First-principles data

We ran DFT-HSE06 on MgInBr3 [No. 62] and found that its theoretical E_gap is 2.66 eV.

When LiSr8Cu15O16 [No. 12] is calculated with DFT-HSE06, the theoretical E_gap is 3.31 eV.